Computed values

- Li2Nb2O3Te3 in R3: PBEsol lattice constant a 5.857 Å, lattice constant c 18.36 Å, density 5.758 g/cm³, mean distance to the nearest neighbour 2.248 Å
- HgZn2S3 in P3m1: r2SCAN lattice constant a 3.908 Å, lattice constant c 19.59 Å, density 5.480 g/cm³, mean distance to the nearest neighbour 2.377 Å, shortest distance from S to its first shell of neighbours 2.317 Å, longest distance from S to its first shell of neighbours 2.530 Å